## Si2Te3 (C2), temperature: 600, bands: hse06, carriers: electrons, doping: 19
AMSET without the carriers' screening of phonons (r²SCAN's bands fitted to HSE06's, with spin-orbit coupling) results
electron mobility at 600 K (AMSET): 49 cm² V⁻¹ s⁻¹
electron mobility μ_e at 600 K along the second-highest-mobility axis (AMSET): 43 cm² V⁻¹ s⁻¹
relative contribution of polar optical phonons to electron scattering in the pure crystal at 600 K: 91 %
intrinsic electron–polar-phonon scattering rate at 600 K: 53.1 per ps
AMSET-calculated mobility at 600 K for an electron concentration of 10¹⁹ cm⁻³: 33 cm² V⁻¹ s⁻¹
electrical conductivity at an electron concentration of 10¹⁹ cm⁻³ and 600 K (AMSET): 53 S/cm

## BaCu2TiTe4 (P3121), temperature: 600, bands: hse06, carriers: electrons, doping: 19
AMSET without the carriers' screening of phonons (r²SCAN's bands fitted to HSE06's, with spin-orbit coupling) results
electron mobility at 600 K (AMSET): 5 cm² V⁻¹ s⁻¹
electron mobility μ_e at 600 K along the second-highest-mobility axis (AMSET): 7 cm² V⁻¹ s⁻¹
relative contribution of polar optical phonons to electron scattering in the pure crystal at 600 K: 96 %
intrinsic electron–polar-phonon scattering rate at 600 K: 170.3 per ps
AMSET-calculated mobility at 600 K for an electron concentration of 10¹⁹ cm⁻³: 4 cm² V⁻¹ s⁻¹
electrical conductivity at an electron concentration of 10¹⁹ cm⁻³ and 600 K (AMSET): 6 S/cm

## Cd₂GeTe₄ (I4̄, No. 82), temperature: 600, bands: hse06, carriers: electrons, doping: 19
AMSET without the carriers' screening of phonons (r²SCAN's bands fitted to HSE06's, with spin-orbit coupling) results
electron mobility at 600 K (AMSET): 104 cm² V⁻¹ s⁻¹
electron mobility μ_e at 600 K along the second-highest-mobility axis (AMSET): 102 cm² V⁻¹ s⁻¹
relative contribution of polar optical phonons to electron scattering in the pure crystal at 600 K: 91 %
intrinsic electron–polar-phonon scattering rate at 600 K: 56.0 per ps
AMSET-calculated mobility at 600 K for an electron concentration of 10¹⁹ cm⁻³: 77 cm² V⁻¹ s⁻¹
electrical conductivity at an electron concentration of 10¹⁹ cm⁻³ and 600 K (AMSET): 124 S/cm

## Ba₄PdP₂ (I4̄2d, No. 122), temperature: 600, bands: hse06, carriers: electrons, doping: 19
AMSET without the carriers' screening of phonons (r²SCAN's bands fitted to HSE06's, with spin-orbit coupling) results
electron mobility at 600 K (AMSET): 18 cm² V⁻¹ s⁻¹
electron mobility μ_e at 600 K along the second-highest-mobility axis (AMSET): 4 cm² V⁻¹ s⁻¹
relative contribution of polar optical phonons to electron scattering in the pure crystal at 600 K: 95 %
intrinsic electron–polar-phonon scattering rate at 600 K: 190.4 per ps
AMSET-calculated mobility at 600 K for an electron concentration of 10¹⁹ cm⁻³: 18 cm² V⁻¹ s⁻¹
electrical conductivity at an electron concentration of 10¹⁹ cm⁻³ and 600 K (AMSET): 28 S/cm

## TiPdPb (F4̄3m, No. 216), temperature: 600, bands: hse06, carriers: electrons, doping: 19
AMSET without the carriers' screening of phonons (r²SCAN's bands fitted to HSE06's, with spin-orbit coupling) results
electron mobility at 600 K (AMSET): 57 cm² V⁻¹ s⁻¹
electron mobility μ_e at 600 K along the second-highest-mobility axis (AMSET): 57 cm² V⁻¹ s⁻¹
relative contribution of polar optical phonons to electron scattering in the pure crystal at 600 K: 92 %
intrinsic electron–polar-phonon scattering rate at 600 K: 30.1 per ps
AMSET-calculated mobility at 600 K for an electron concentration of 10¹⁹ cm⁻³: 48 cm² V⁻¹ s⁻¹
electrical conductivity at an electron concentration of 10¹⁹ cm⁻³ and 600 K (AMSET): 78 S/cm

## AuAlTe₂ (Ibam, No. 72), temperature: 600, bands: hse06, carriers: electrons, doping: 19
AMSET without the carriers' screening of phonons (r²SCAN's bands fitted to HSE06's, with spin-orbit coupling) results
electron mobility at 600 K (AMSET): 238 cm² V⁻¹ s⁻¹
electron mobility μ_e at 600 K along the second-highest-mobility axis (AMSET): 255 cm² V⁻¹ s⁻¹
relative contribution of polar optical phonons to electron scattering in the pure crystal at 600 K: 98 %
intrinsic electron–polar-phonon scattering rate at 600 K: 28.0 per ps
AMSET-calculated mobility at 600 K for an electron concentration of 10¹⁹ cm⁻³: 140 cm² V⁻¹ s⁻¹
electrical conductivity at an electron concentration of 10¹⁹ cm⁻³ and 600 K (AMSET): 224 S/cm

## Tl₃AsS₃ (R3m, No. 160), temperature: 600, bands: hse06, carriers: electrons, doping: 19
AMSET without the carriers' screening of phonons (r²SCAN's bands fitted to HSE06's, with spin-orbit coupling) results
electron mobility at 600 K (AMSET): 12 cm² V⁻¹ s⁻¹
electron mobility μ_e at 600 K along the second-highest-mobility axis (AMSET): 9 cm² V⁻¹ s⁻¹
relative contribution of polar optical phonons to electron scattering in the pure crystal at 600 K: 95 %
intrinsic electron–polar-phonon scattering rate at 600 K: 267.1 per ps
AMSET-calculated mobility at 600 K for an electron concentration of 10¹⁹ cm⁻³: 11 cm² V⁻¹ s⁻¹
electrical conductivity at an electron concentration of 10¹⁹ cm⁻³ and 600 K (AMSET): 18 S/cm

## TlIn₃S₃ (Pnnm, No. 58), temperature: 600, bands: hse06, carriers: electrons, doping: 19
AMSET without the carriers' screening of phonons (r²SCAN's bands fitted to HSE06's, with spin-orbit coupling) results
electron mobility at 600 K (AMSET): 54 cm² V⁻¹ s⁻¹
electron mobility μ_e at 600 K along the second-highest-mobility axis (AMSET): 55 cm² V⁻¹ s⁻¹
relative contribution of polar optical phonons to electron scattering in the pure crystal at 600 K: 98 %
intrinsic electron–polar-phonon scattering rate at 600 K: 132.0 per ps
AMSET-calculated mobility at 600 K for an electron concentration of 10¹⁹ cm⁻³: 50 cm² V⁻¹ s⁻¹
electrical conductivity at an electron concentration of 10¹⁹ cm⁻³ and 600 K (AMSET): 81 S/cm

## CaPb₄Se₅ (I4/m, No. 87), temperature: 600, bands: hse06, carriers: electrons, doping: 19
AMSET without the carriers' screening of phonons (r²SCAN's bands fitted to HSE06's, with spin-orbit coupling) results
electron mobility at 600 K (AMSET): 49 cm² V⁻¹ s⁻¹
electron mobility μ_e at 600 K along the second-highest-mobility axis (AMSET): 34 cm² V⁻¹ s⁻¹
relative contribution of polar optical phonons to electron scattering in the pure crystal at 600 K: 97 %
intrinsic electron–polar-phonon scattering rate at 600 K: 149.2 per ps
AMSET-calculated mobility at 600 K for an electron concentration of 10¹⁹ cm⁻³: 47 cm² V⁻¹ s⁻¹
electrical conductivity at an electron concentration of 10¹⁹ cm⁻³ and 600 K (AMSET): 76 S/cm

## Tl₂CdSiTe₄ (I4̄2m, No. 121), temperature: 600, bands: hse06, carriers: electrons, doping: 19
AMSET without the carriers' screening of phonons (r²SCAN's bands fitted to HSE06's, with spin-orbit coupling) results
electron mobility at 600 K (AMSET): 13 cm² V⁻¹ s⁻¹
electron mobility μ_e at 600 K along the second-highest-mobility axis (AMSET): 13 cm² V⁻¹ s⁻¹
relative contribution of polar optical phonons to electron scattering in the pure crystal at 600 K: 96 %
intrinsic electron–polar-phonon scattering rate at 600 K: 214.4 per ps
AMSET-calculated mobility at 600 K for an electron concentration of 10¹⁹ cm⁻³: 13 cm² V⁻¹ s⁻¹
electrical conductivity at an electron concentration of 10¹⁹ cm⁻³ and 600 K (AMSET): 20 S/cm

## CaSb2Te4 (R-3m)
AMSET without the carriers' screening of phonons (r²SCAN's bands fitted to HSE06's, with spin-orbit coupling) results
electron mobility at 600 K (AMSET): 67 cm² V⁻¹ s⁻¹
AMSET power factor at 600 K and optimal electron doping: 4.2 μW/(cm K²)
Seebeck coefficient calculated with AMSET at 600 K and an electron concentration of 10¹⁹ cm⁻³: -210 μV K⁻¹
maximum n-type thermoelectric figure of merit at 600 K for an assumed κ_L: 0.21
electron mobility μ_e at 600 K along the second-highest-mobility axis (AMSET): 95 cm² V⁻¹ s⁻¹
intrinsic electron–polar-phonon scattering rate at 600 K: 96.6 per ps

## BiSbTe₂Se₂ (Cm, No. 8), temperature: 600, bands: hse06, carriers: electrons, doping: 19
AMSET without the carriers' screening of phonons (r²SCAN's bands fitted to HSE06's, with spin-orbit coupling) results
electron mobility at 600 K (AMSET): 47 cm² V⁻¹ s⁻¹
electron mobility μ_e at 600 K along the second-highest-mobility axis (AMSET): 45 cm² V⁻¹ s⁻¹
relative contribution of polar optical phonons to electron scattering in the pure crystal at 600 K: 90 %
intrinsic electron–polar-phonon scattering rate at 600 K: 109.3 per ps
AMSET-calculated mobility at 600 K for an electron concentration of 10¹⁹ cm⁻³: 42 cm² V⁻¹ s⁻¹
electrical conductivity at an electron concentration of 10¹⁹ cm⁻³ and 600 K (AMSET): 68 S/cm

## Ag₃Cu₈AuO₆ (C2/m, No. 12)
AMSET without the carriers' screening of phonons (r²SCAN's bands fitted to HSE06's, with spin-orbit coupling) results
electron mobility at 600 K (AMSET): 8 cm² V⁻¹ s⁻¹
AMSET power factor at 600 K and optimal electron doping: 6.7 μW/(cm K²)
Seebeck coefficient calculated with AMSET at 600 K and an electron concentration of 10¹⁹ cm⁻³: -427 μV K⁻¹
maximum n-type thermoelectric figure of merit at 600 K for an assumed κ_L: 0.33
electron mobility μ_e at 600 K along the second-highest-mobility axis (AMSET): 6 cm² V⁻¹ s⁻¹
intrinsic electron–polar-phonon scattering rate at 600 K: 143.9 per ps

## Cu₂MgSiTe₄ (I4̄2m, No. 121), temperature: 600, bands: hse06, carriers: electrons, doping: 19
AMSET without the carriers' screening of phonons (r²SCAN's bands fitted to HSE06's, with spin-orbit coupling) results
electron mobility at 600 K (AMSET): 87 cm² V⁻¹ s⁻¹
electron mobility μ_e at 600 K along the second-highest-mobility axis (AMSET): 98 cm² V⁻¹ s⁻¹
relative contribution of polar optical phonons to electron scattering in the pure crystal at 600 K: 83 %
intrinsic electron–polar-phonon scattering rate at 600 K: 38.0 per ps
AMSET-calculated mobility at 600 K for an electron concentration of 10¹⁹ cm⁻³: 57 cm² V⁻¹ s⁻¹
electrical conductivity at an electron concentration of 10¹⁹ cm⁻³ and 600 K (AMSET): 91 S/cm

## CuGa3P2Se2 (P-4m2)
AMSET without the carriers' screening of phonons (r²SCAN's bands fitted to HSE06's, with spin-orbit coupling) results
electron mobility at 600 K (AMSET): 301 cm² V⁻¹ s⁻¹
AMSET power factor at 600 K and optimal electron doping: 20.7 μW/(cm K²)
Seebeck coefficient calculated with AMSET at 600 K and an electron concentration of 10¹⁹ cm⁻³: -243 μV K⁻¹
maximum n-type thermoelectric figure of merit at 600 K for an assumed κ_L: 0.74
electron mobility μ_e at 600 K along the second-highest-mobility axis (AMSET): 320 cm² V⁻¹ s⁻¹
intrinsic electron–polar-phonon scattering rate at 600 K: 27.6 per ps

## KLaSn₃Te₅ (R3m, No. 160), temperature: 600, bands: hse06, carriers: electrons, doping: 19
AMSET without the carriers' screening of phonons (r²SCAN's bands fitted to HSE06's, with spin-orbit coupling) results
electron mobility at 600 K (AMSET): 10 cm² V⁻¹ s⁻¹
electron mobility μ_e at 600 K along the second-highest-mobility axis (AMSET): 15 cm² V⁻¹ s⁻¹
relative contribution of polar optical phonons to electron scattering in the pure crystal at 600 K: 90 %
intrinsic electron–polar-phonon scattering rate at 600 K: 219.1 per ps
AMSET-calculated mobility at 600 K for an electron concentration of 10¹⁹ cm⁻³: 10 cm² V⁻¹ s⁻¹
electrical conductivity at an electron concentration of 10¹⁹ cm⁻³ and 600 K (AMSET): 16 S/cm

## ScSiTe3 (R-3), temperature: 600, bands: hse06, carriers: electrons, doping: 19
AMSET without the carriers' screening of phonons (r²SCAN's bands fitted to HSE06's, with spin-orbit coupling) results
electron mobility at 600 K (AMSET): 25 cm² V⁻¹ s⁻¹
electron mobility μ_e at 600 K along the second-highest-mobility axis (AMSET): 37 cm² V⁻¹ s⁻¹
relative contribution of polar optical phonons to electron scattering in the pure crystal at 600 K: 97 %
intrinsic electron–polar-phonon scattering rate at 600 K: 95.1 per ps
AMSET-calculated mobility at 600 K for an electron concentration of 10¹⁹ cm⁻³: 19 cm² V⁻¹ s⁻¹
electrical conductivity at an electron concentration of 10¹⁹ cm⁻³ and 600 K (AMSET): 30 S/cm

## tetragonal thallium indium telluride, temperature: 600, bands: hse06, carriers: electrons, doping: 19
AMSET without the carriers' screening of phonons (r²SCAN's bands fitted to HSE06's, with spin-orbit coupling) results
electron mobility at 600 K (AMSET): 27 cm² V⁻¹ s⁻¹
electron mobility μ_e at 600 K along the second-highest-mobility axis (AMSET): 24 cm² V⁻¹ s⁻¹
relative contribution of polar optical phonons to electron scattering in the pure crystal at 600 K: 98 %
intrinsic electron–polar-phonon scattering rate at 600 K: 185.2 per ps
AMSET-calculated mobility at 600 K for an electron concentration of 10¹⁹ cm⁻³: 26 cm² V⁻¹ s⁻¹
electrical conductivity at an electron concentration of 10¹⁹ cm⁻³ and 600 K (AMSET): 42 S/cm

## CuAgAsP3 (P21/c), temperature: 600, bands: hse06, carriers: electrons, doping: 19
AMSET without the carriers' screening of phonons (r²SCAN's bands fitted to HSE06's, with spin-orbit coupling) results
electron mobility at 600 K (AMSET): 431 cm² V⁻¹ s⁻¹
electron mobility μ_e at 600 K along the second-highest-mobility axis (AMSET): 474 cm² V⁻¹ s⁻¹
relative contribution of polar optical phonons to electron scattering in the pure crystal at 600 K: 88 %
intrinsic electron–polar-phonon scattering rate at 600 K: 9.0 per ps
AMSET-calculated mobility at 600 K for an electron concentration of 10¹⁹ cm⁻³: 226 cm² V⁻¹ s⁻¹
electrical conductivity at an electron concentration of 10¹⁹ cm⁻³ and 600 K (AMSET): 363 S/cm

## Pb₄MgSe₅ (I4, No. 79), temperature: 600, bands: hse06, carriers: electrons, doping: 19
AMSET without the carriers' screening of phonons (r²SCAN's bands fitted to HSE06's, with spin-orbit coupling) results
electron mobility at 600 K (AMSET): 56 cm² V⁻¹ s⁻¹
electron mobility μ_e at 600 K along the second-highest-mobility axis (AMSET): 44 cm² V⁻¹ s⁻¹
relative contribution of polar optical phonons to electron scattering in the pure crystal at 600 K: 96 %
intrinsic electron–polar-phonon scattering rate at 600 K: 132.1 per ps
AMSET-calculated mobility at 600 K for an electron concentration of 10¹⁹ cm⁻³: 54 cm² V⁻¹ s⁻¹
electrical conductivity at an electron concentration of 10¹⁹ cm⁻³ and 600 K (AMSET): 86 S/cm

## Au₂InGaTe₄ (I222, No. 23), temperature: 600, bands: hse06, carriers: electrons, doping: 19
AMSET without the carriers' screening of phonons (r²SCAN's bands fitted to HSE06's, with spin-orbit coupling) results
electron mobility at 600 K (AMSET): 159 cm² V⁻¹ s⁻¹
electron mobility μ_e at 600 K along the second-highest-mobility axis (AMSET): 179 cm² V⁻¹ s⁻¹
relative contribution of polar optical phonons to electron scattering in the pure crystal at 600 K: 98 %
intrinsic electron–polar-phonon scattering rate at 600 K: 44.1 per ps
AMSET-calculated mobility at 600 K for an electron concentration of 10¹⁹ cm⁻³: 118 cm² V⁻¹ s⁻¹
electrical conductivity at an electron concentration of 10¹⁹ cm⁻³ and 600 K (AMSET): 189 S/cm

## pyrite-type magnesium ditelluride, temperature: 600, bands: hse06, carriers: electrons, doping: 19
AMSET without the carriers' screening of phonons (r²SCAN's bands fitted to HSE06's, with spin-orbit coupling) results
electron mobility at 600 K (AMSET): 15 cm² V⁻¹ s⁻¹
electron mobility μ_e at 600 K along the second-highest-mobility axis (AMSET): 15 cm² V⁻¹ s⁻¹
relative contribution of polar optical phonons to electron scattering in the pure crystal at 600 K: 93 %
intrinsic electron–polar-phonon scattering rate at 600 K: 113.8 per ps
AMSET-calculated mobility at 600 K for an electron concentration of 10¹⁹ cm⁻³: 12 cm² V⁻¹ s⁻¹
electrical conductivity at an electron concentration of 10¹⁹ cm⁻³ and 600 K (AMSET): 19 S/cm

## MgHg₃As₁₆ (P1̄, No. 2), temperature: 600, carriers: electrons, doping: 19
AMSET, without screening, in r²SCAN with spin-orbit coupling results
electron mobility at 600 K (AMSET): 53 cm² V⁻¹ s⁻¹
Seebeck coefficient calculated with AMSET at 600 K and an electron concentration of 10¹⁹ cm⁻³: -401 μV K⁻¹
AMSET power factor at 600 K and optimal electron doping: 31.6 μW/(cm K²)

## Ga₄SnTe₉ (P4, No. 75), temperature: 600, bands: hse06, carriers: electrons, doping: 19
AMSET without the carriers' screening of phonons (r²SCAN's bands fitted to HSE06's, with spin-orbit coupling) results
electron mobility at 600 K (AMSET): 104 cm² V⁻¹ s⁻¹
electron mobility μ_e at 600 K along the second-highest-mobility axis (AMSET): 86 cm² V⁻¹ s⁻¹
relative contribution of polar optical phonons to electron scattering in the pure crystal at 600 K: 99 %
intrinsic electron–polar-phonon scattering rate at 600 K: 66.9 per ps
AMSET-calculated mobility at 600 K for an electron concentration of 10¹⁹ cm⁻³: 88 cm² V⁻¹ s⁻¹
electrical conductivity at an electron concentration of 10¹⁹ cm⁻³ and 600 K (AMSET): 141 S/cm